First-principles data

## Na3Ba3Au2 (space group P-62m)
r²SCAN results
mean atomic volume: 37.4 Å³ per atom

## VMo$_7$(P$_2$O$_7$)$_8$ (space group P$\bar{1}$)
r2SCAN+U results
mean atomic volume: 12.9 Å³ per atom

## BaSn$_3$S$_4$ (space group P2$_1$/m)
HSE06+D3 results
mean atomic volume: 24.4 Å³ per atom

## La$_4$Te$_2$I$_3$ (space group P$\bar{3}$m1)
optB86b-vdW results
mean atomic volume: 36.2 Å³ per atom